Simulation summary

a-SiO2 terminated by OH at an areal density of 4.1 nm⁻², band of the Si-O stretch of OH bonded to Si (mixed with the motion of the slab's own bonds; Si-O stretch of O bonded to Mo and Si; the higher in wavenumber of 2 such; 4 modes per cell) at the reacting site after the step O-H* + O-MoOCl3* → (O)2MoOCl2* + HCl (earlier: MoOCl4 binds at O-H and loses Cl as HCl), 1.5 nm² surface cell by r²SCAN+rVV10 (remark: such values missed their lab check in r2SCAN+rVV10; one small patch, and a learned potential made the glass; the product may have lower forms) -> harmonic band position averaged over modes with intensities as weights 1001 cm⁻¹, ω_harm (D in place of H) 993 cm⁻¹